amorphous InGaZnO$_{4}$ with one O atom replaced by Cl, substitutional on O, original coordination Ga 1.93 Å / Zn 1.95 Å / Ga 1.97 Å
functional: DD-PBE0
remark: a learned potential made the glass; not checked against measurements; one site in one model
Fermi level, counted upwards from the conduction band minimum, at which the ion takes two electrons and parts into a neutral O vacancy and a distant ion (charge +1): 0.37 eV

substitutional Cl on the O site in amorphous Ga-Zn-O (Ga:Zn = 1:2), at the oxygen site bound to gallium at 1.86 and 1.88 Å and to zinc at 1.96 Å before defect formation
functional: HSE06 (relaxed in HSE06)
remark: a learned potential made the glass; not checked against measurements; one site in one model; includes a lasting rearrangement of the glass
Fermi level, counted upwards from the conduction band minimum, at which the ion takes two electrons and parts into a neutral O vacancy and a distant ion (charge +1): 0.00 eV

substitutional F on the O site in amorphous In-Zn-O (In:Zn = 1:2), mean of the values at the individual sites
functional: HSE06 (relaxed in HSE06)
remark: a learned potential made the glass; not checked against measurements; some of the neutral vacancies are shallow in r2SCAN, and may ionise in a larger cell
Fermi level, counted upwards from the conduction band minimum, at which the ion takes two electrons and parts into a neutral O vacancy and a distant ion (charge +1): 0.68 eV

F on O's site in amorphous In-Ga-Zn oxide (In:Ga:Zn = 3:1:1), at an O site originally bonded to In at 2.06 Å, In at 2.06 Å, In at 2.17 Å
functional: HSE06
remark: a learned potential made the glass; not checked against measurements; one site in one model; it settled at another place or with other bonds; includes a lasting rearrangement of the glass
Fermi level, counted upwards from the conduction band minimum, at which the ion takes two electrons and parts into a neutral O vacancy and a distant ion (charge +1): 0.57 eV

F on O's site in amorphous In-Ga oxide (In:Ga = 3:1), at an O site originally bonded to Ga at 1.84 Å, Ga at 1.98 Å, In at 2.24 Å, In at 2.43 Å
functional: DD-PBE0
remark: a learned potential made the glass; not checked against measurements; one site in one model
Fermi level, counted upwards from the conduction band minimum, at which the ion takes two electrons and parts into a neutral O vacancy and a distant ion (charge +1): 0.65 eV

chlorine substituting for oxygen in amorphous indium gallium zinc oxide (In:Ga:Zn = 2:1:1), on a fourfold-coordinated O site with In neighbors at 2.10, 2.17, 2.19 and 2.38 Å in the defect-free host
functional: r²SCAN
remark: a learned potential made the glass; not checked against measurements; one site in one model; may include the glass's own relaxation
Fermi level, counted upwards from the conduction band minimum, at which the ion takes two electrons and parts into a neutral O vacancy and a distant ion (charge +1): 0.96 eV

substitutional F on the O site in amorphous In-Zn-O (In:Zn = 1:3), on a fourfold-coordinated O site with Zn neighbors at 1.92, 1.96, 1.99 and 2.02 Å in the defect-free host
functional: HSE06
remark: a learned potential made the glass; not checked against measurements; one site in one model; includes a lasting rearrangement of the glass
Fermi level, counted upwards from the conduction band minimum, at which the ion takes two electrons and parts into a neutral O vacancy and a distant ion (charge +1): 0.92 eV

fluorine substituting for oxygen in amorphous indium gallium zinc oxide (In:Ga:Zn = 1:1:4), O site with Ga–O = 1.82 Å and Zn–O = 1.90, 1.94 Å before defect formation
functional: DD-PBE0
remark: a learned potential made the glass; not checked against measurements; one site in one model
Fermi level, counted upwards from the conduction band minimum, at which the ion takes two electrons and parts into a neutral O vacancy and a distant ion (charge +1): 0.19 eV

substitutional F on the O site in amorphous In-Ga-O (In:Ga = 1:2), mean of the values at the individual sites
functional: HSE06 (relaxed in HSE06)
remark: a learned potential made the glass; not checked against measurements
Fermi level, counted upwards from the conduction band minimum, at which the ion takes two electrons and parts into a neutral O vacancy and a distant ion (charge +1): 0.39 eV

F on O's site in amorphous In-Ga-Zn oxide (In:Ga:Zn = 2:1:2), at an O site originally bonded to Ga at 1.82 Å, Ga at 1.85 Å, Zn at 1.98 Å
functional: HISS
remark: a learned potential made the glass; not checked against measurements; one site in one model
Fermi level, counted upwards from the conduction band minimum, at which the ion takes two electrons and parts into a neutral O vacancy and a distant ion (charge +1): 0.53 eV

fluorine substituting for oxygen in amorphous indium gallium zinc oxide (In:Ga:Zn = 1:3:2), O site, original bond lengths Ga–O 1.85 Å, In–O 2.06 and 2.12 Å, Zn–O 2.47 Å
functional: HISS
remark: a learned potential made the glass; not checked against measurements; one site in one model; it settled at another place or with other bonds
Fermi level, counted upwards from the conduction band minimum, at which the ion takes two electrons and parts into a neutral O vacancy and a distant ion (charge +1): 0.13 eV

F on O's site in amorphous In-Zn oxide (In:Zn = 2:1), at an O site originally bonded to In at 2.10 Å, In at 2.18 Å, In at 2.26 Å, In at 2.26 Å
functional: HSE06
remark: a learned potential made the glass; not checked against measurements; one site in one model
Fermi level, counted upwards from the conduction band minimum, at which the ion takes two electrons and parts into a neutral O vacancy and a distant ion (charge +1): 0.83 eV

Cl on O's site in amorphous In-Ga oxide (In:Ga = 1:5), at an O site originally bonded to Ga at 1.83 Å, Ga at 1.95 Å, Ga at 1.95 Å
functional: HISS
remark: a learned potential made the glass; not checked against measurements; one site in one model; includes a lasting rearrangement of the glass
Fermi level, counted upwards from the conduction band minimum, at which the ion takes two electrons and parts into a neutral O vacancy and a distant ion (charge +1): 0.87 eV

substitutional Cl on the O site in amorphous In-Ga-O (In:Ga = 1:1), O site with Ga–O = 1.83 Å and In–O = 2.11, 2.16 Å before defect formation
functional: HISS
remark: a learned potential made the glass; not checked against measurements; one site in one model
Fermi level, counted upwards from the conduction band minimum, at which the ion takes two electrons and parts into a neutral O vacancy and a distant ion (charge +1): 0.52 eV

Cl on O's site in amorphous In-Zn oxide (In:Zn = 1:1), at an O site originally bonded to Zn at 1.96 Å, In at 2.09 Å, In at 2.14 Å, Zn at 2.22 Å
functional: r²SCAN
remark: a learned potential made the glass; not checked against measurements; one site in one model
Fermi level, counted upwards from the conduction band minimum, at which the ion takes two electrons and parts into a neutral O vacancy and a distant ion (charge +1): 0.91 eV

fluorine substituting for oxygen in amorphous indium gallium zinc oxide (In:Ga:Zn = 2:3:1), mean of the values at the individual sites
functional: DD-PBE0
remark: a learned potential made the glass; not checked against measurements; some of the neutral vacancies are shallow in r2SCAN, and may ionise in a larger cell
Fermi level, counted upwards from the conduction band minimum, at which the ion takes two electrons and parts into a neutral O vacancy and a distant ion (charge +1): 0.03 eV

substitutional Cl on the O site in amorphous Ga-Zn-O (Ga:Zn = 5:1), mean of the values at the individual sites
functional: HSE06 (relaxed in HSE06)
remark: a learned potential made the glass; not checked against measurements
Fermi level, counted upwards from the conduction band minimum, at which the ion takes two electrons and parts into a neutral O vacancy and a distant ion (charge +1): -0.41 eV

chlorine substituting for oxygen in amorphous indium gallium zinc oxide (In:Ga:Zn = 4:2:3), at the oxygen site bound to gallium at 1.89 and 1.92 Å and to indium at 2.29 and 2.30 Å prior to defect formation
functional: HSE06
remark: a learned potential made the glass; not checked against measurements; one site in one model; may include the glass's own relaxation
Fermi level, counted upwards from the conduction band minimum, at which the ion takes two electrons and parts into a neutral O vacancy and a distant ion (charge +1): 0.51 eV

substitutional Cl on the O site in amorphous In-Ga-O (In:Ga = 2:1), at the oxygen site bound to gallium at 1.86 and 1.94 Å and to indium at 2.26 Å before defect formation
functional: HSE06
remark: a learned potential made the glass; not checked against measurements; one site in one model; includes a lasting rearrangement of the glass
Fermi level, counted upwards from the conduction band minimum, at which the ion takes two electrons and parts into a neutral O vacancy and a distant ion (charge +1): 1.21 eV

fluorine substituting for oxygen in amorphous indium gallium zinc oxide (In:Ga:Zn = 1:1:2), original local environment of the O site: 2 Zn at 1.98 and 2.13 Å, 2 In at 2.11 and 2.21 Å
functional: HISS
remark: a learned potential made the glass; not checked against measurements; one site in one model
Fermi level, counted upwards from the conduction band minimum, at which the ion takes two electrons and parts into a neutral O vacancy and a distant ion (charge +1): 0.41 eV

F on O's site in amorphous Ga-Zn oxide (Ga:Zn = 1:1), at an O site originally bonded to Ga at 1.86 Å, Ga at 1.87 Å, Zn at 1.93 Å
functional: HSE06
remark: a learned potential made the glass; not checked against measurements; one site in one model
Fermi level, counted upwards from the conduction band minimum, at which the ion takes two electrons and parts into a neutral O vacancy and a distant ion (charge +1): -0.25 eV

fluorine substituting for oxygen in amorphous indium gallium zinc oxide (In:Ga:Zn = 3:2:1), on the oxygen site formerly bound to gallium at 1.89 Å, zinc at 1.94 Å and indium at 2.18 and 2.49 Å
functional: HSE06
remark: a learned potential made the glass; not checked against measurements; one site in one model
Fermi level, counted upwards from the conduction band minimum, at which the ion takes two electrons and parts into a neutral O vacancy and a distant ion (charge +1): 0.83 eV

substitutional F on the O site in amorphous In-Zn-O (In:Zn = 1:5), O site originally coordinated by three Zn at 1.96, 1.98 and 2.00 Å and one In at 2.23 Å
functional: HISS
remark: a learned potential made the glass; not checked against measurements; one site in one model
Fermi level, counted upwards from the conduction band minimum, at which the ion takes two electrons and parts into a neutral O vacancy and a distant ion (charge +1): 0.76 eV

substitutional Cl on the O site in amorphous Ga-Zn-O (Ga:Zn = 1:5), on a fourfold-coordinated O site with Zn neighbors at 1.90, 1.95, 1.99 and 2.06 Å in the defect-free host
functional: r²SCAN
remark: a learned potential made the glass; not checked against measurements; one site in one model
Fermi level, counted upwards from the conduction band minimum, at which the ion takes two electrons and parts into a neutral O vacancy and a distant ion (charge +1): 0.60 eV

substitutional F on the O site in amorphous In-Zn-O (In:Zn = 5:1), O site, d(In–O) = 2.04, 2.11, 2.15 Å in the defect-free cell
functional: HSE06 (relaxed in HSE06)
remark: a learned potential made the glass; not checked against measurements; one site in one model
Fermi level, counted upwards from the conduction band minimum, at which the ion takes two electrons and parts into a neutral O vacancy and a distant ion (charge +1): 0.88 eV

substitutional F on the O site in amorphous Ga-Zn-O (Ga:Zn = 2:1), O site, d(Ga–O) = 1.84, 1.86, 1.87 Å in the defect-free cell
functional: HSE06 (relaxed in HSE06)
remark: a learned potential made the glass; not checked against measurements; one site in one model
Fermi level, counted upwards from the conduction band minimum, at which the ion takes two electrons and parts into a neutral O vacancy and a distant ion (charge +1): -0.06 eV